| formula | system | method | remark | quadrupole coupling C_Q of ¹¹⁵In [MHz] |
|---|---|---|---|---|
| a-InGaZnO (In:Ga:Zn = 4:1:1) | In atom (bonded to 6 O; 3.94 Å from the defect) at interstitial H (charge -1; as H on metal; nearest metals Zn at 1.6 Å, In at 1.8 Å, In at 3.0 Å, Ga at 3.2 Å and In at 3.2 Å) | HSE06 on r2SCAN geometries | such values missed their lab check, which had only other elements; a learned potential made the glass; usually not the lowest form at this charge | 358 |
| low-density amorphous InGaZnO₄ (4.75 g/cm³) | In atom (bonded to 6 O at 2.02 to 2.57 Å), pristine, quenched model 3 | LAK on r2SCAN geometries | such values missed their lab check, which had only other elements; a learned potential made the glass | -227 |